[DFT-PBEsol] tetragonal Ru5CoAl6 (No. 123): ρ_ab (phonon-limited, 300 K) = 8.287 micro-ohm cm, ρ_ph(300 K) along c = 14.94 micro-ohm cm, total EPC strength λ = 0.328, electronic mean free path at T = 300 K = 8.189 nm
[DFT-r2SCAN] rhombohedral Ti2Nb3 (No. 166), in the unit cell of Ti2W3: ρ_ab (phonon-limited, 300 K) = 46.30 micro-ohm cm, ρ_ph(300 K) along c = 54.77 micro-ohm cm, total EPC strength λ = 1.165, electronic mean free path at T = 300 K = 1.651 nm
[DFT-r2SCAN] hexagonal La2Ni2AsP (No. 187): ρ_ab (phonon-limited, 300 K) = 27.84 micro-ohm cm, ρ_ph(300 K) along c = 86.90 micro-ohm cm, total EPC strength λ = 0.209, electronic mean free path at T = 300 K = 8.464 nm
[DFT-r2SCAN] rhombohedral RhCu5 (No. 155): ρ_ab (phonon-limited, 300 K) = 5.875 micro-ohm cm, ρ_ph(300 K) along c = 8.106 micro-ohm cm, total EPC strength λ = 0.136, electronic mean free path at T = 300 K = 17.49 nm